1. MgInAlTe4 in I-4, Hf substituting for In, 1 in 5: RS-DDH computed maximum bandgap in the neighbourhood of the Fermi energy 1.498 eV, computed HOMO-LUMO gap 0.769 eV, net spin magnetisation per cell 1 μB, highest spin magnetic moment among all atomic sites 0.595 μB
2. C54 Al₂Ru, Co dopant on an Al site (CoAl), 1/16 substitution: HSE (remark: doubtful: the moment doesn't fit the electron count, so bands are partly filled on this k-mesh) net spin magnetisation per cell 2.25 μB, highest spin magnetic moment among all atomic sites 2.314 μB
3. V5Ru2 in C2/m, (100) surface, 9.3 Å film: PET-OMAD-S (machine-learned potential) γ_surf 3.18 J/m2
4. LiTl2TiCl6 in R-3, neutral Tl vacancy, 40-atom cell: HSE mean density of states in a window of roughly ±0.4 eV centred on E_F 0.034 states/eV per atom, spin polarization around the Fermi energy 36.02 %, net spin magnetisation per cell 3 μB, highest spin magnetic moment among all atomic sites 0.862 μB
5. Li4OBr2 in I4/mmm, Zn substituting for Li (10-fold site), 1 in 36: r²SCAN net spin magnetisation per cell 1 μB, highest spin magnetic moment among all atomic sites 0.191 μB
6. hexagonal HfNi₆Ta in P6̄m2, Pt dopant on a Ni site (PtNi) (site 1 of 2), 1/18 substitution: optB86b-vdW mean density of states in a window of roughly ±0.4 eV centred on E_F 0.467 states/eV per atom
7. monoclinic AlPt₅ in C2/m, (100)-oriented surface, 17.2 Å thin film: r2SCAN+SOC computed E_g 0.00 eV
8. rhombohedral C₅Ta₄Ti in R3̄m, P dopant on a C site (PC) (site 2 of 3), 1/20 substitution: r2SCAN+SOC (remark: doubtful: it includes the strain energy of another functional's geometry) energy of substitution 2.10 eV
9. tetragonal CrNi₂ in I4/mmm, (001)-oriented surface, 16.0 Å thin film: GGA-PBEsol mean density of states in a window of roughly ±0.2 eV centred on E_F 1.187 states/eV per atom
10. orthorhombic AgBa₂Ir₃Sn₄ in C222, Pb dopant on a Sn site (PbSn) (site 1 of 3), 1/12 substitution: MACE-MPA-0 (machine-learned potential) energy of substitution 0.80 eV
11. rhombohedral Al₄AsGaP₄ in R3m, neutral Ga-on-As antisite (GaAs), cell size N_atoms = 70: PBEsol+D3 (remark: doubtful) net spin magnetisation per cell 0.192 μB, highest spin magnetic moment among all atomic sites 0.025 μB
12. triclinic HfMgZn₁₁ in P1̄, Li dopant on a Zn site (LiZn) (site 5 of 7), 1/22 substitution: GGA-PBEsol energy of substitution -0.22 eV
13. pyrochlore Ir₂La₂O₇, N dopant on an O site (NO) (next to 4 La), 1/28 substitution: SevenNet-l3i5 (machine-learned potential) energy of substitution 4.57 eV
14. trigonal C₆Hf₃NbTa₂ in P3̄m1, neutral Hf monovacancy (VHf) (site 1 of 2), cell size N_atoms = 36: r2SCAN+D3(BJ)+SOC mean density of states in a window of roughly ±0.4 eV centred on E_F 0.229 states/eV per atom
15. tetragonal FeNb₁₄W in P4/mmm, neutral Fe-on-Nb antisite (FeNb) (site 1 of 5), cell size N_atoms = 32: r2SCAN-L mean density of states in a window of roughly ±0.4 eV centred on E_F 1.121 states/eV per atom
16. monoclinic PtS₆SnTa in Cm, two-dimensional crystal, 2L: rVV10 computed E_g 0.00 eV